In-Ga-O in the amorphous phase (In:Ga at. ratio 3:1), O atom (bonded to 3 In and 1 Ga at 2.10 to 2.21 Å) (the higher in coupling of 2 such), quenched structure 8, no defects
functional: r²SCAN
remark: such values missed their lab check; a learned potential made the glass
¹⁷O QCC (C_Q): 1.94 MHz
EFG asymmetry parameter η: 0.29

wurtzite GaN (P63mc), Cd on Ga's site next to Cd on Ga's site, net spin 2 μB at charge 0 and 1 μB at charge -1
functional: r²SCAN
ΔQ in the one-dimensional configuration coordinate diagram (0/-1): 0.50 amu^½ Å
largest shift in atomic position between the relaxed 0 and -1 charge states: 0.03 Å

clean Ta(110) surface, C atom (in C6H14NSi; bonded to H, N and 2 C; one of 2 alike) of reacted SiH3(NiPr2) (split into C6H14NSi (on Ta) and 3 × H (on Ta)), coverage = 0.81/nm2
functional: r2SCAN ΔSCF on r2SCAN+rVV10 geometries
remark: not checked against measurements; other products may be lower
initial-state part of the C 1s shift (relative to C bonded to H, N and 2 C in gaseous SiH3(NiPr2), after adding the adsorbate-free surface's work function): 0.69 eV

H/Si(100)-(2×1) with one H at each end of every dimer, reaction Si-H* + SiH3(NMe2) → Si-SiH3* + HNMe2 (ligand exchange on a hydrogen-ended surface), A_cell = 1.18 nm²
functional: transition-state theory on HSE06-D3(BJ)//r2SCAN+rVV10
remark: not checked against measurements
log10 of the first-order rate constant in s⁻¹ for barrier crossing from the adsorbed state at 300 °C: 3.5
log10 of the first-order rate constant in s⁻¹ for barrier crossing from the adsorbed state at 400 °C: 4.7

In-Ga-O in the amorphous phase (In:Ga at. ratio 2:1), nearest metal to an H on metal at interstitial H (charge -1)
functional: HSE06 ΔSCF on r2SCAN geometries
remark: not checked against measurements; a learned potential made the glass; some sites include a lasting rearrangement of the glass; most sites probably have a lower form
1σ width of the In 3d core-level shift (CLS) distribution for the 21 sites where that species is In: 0.28 eV

DMATMS adsorbed on the bare Ni(100) surface, undissociated, 1.04 molecules/nm²
functional: vdW-DF2
shortest bond from adsorbate N to surface Ni: 2.33 Å

bare Nb(110) surface, ordered monolayer of the thiol C10H5F17S (R-SH → RS* + ½ H2, R = 1H,1H,2H,2H-perfluorodecyl), packing density 3.72 molecules/nm², 2 per supercell
functional: r2SCAN+rVV10 on rev-vdW-DF2 geometries
remark: this kind of calculation missed its lab check; such changes were mostly too negative
work function shift ΔΦ on coating: 0.02 eV

NO adsorbed on the (111) surface of iridium precovered with 1.9 hfac per nm², 1.61 nm² cell, hfac: hexafluoroacetylacetonate
functional: rev-vdW-DF2
remark: this method missed its lab check on clean surfaces
ΔE_ads (negative for stable adsorption): -2.11 eV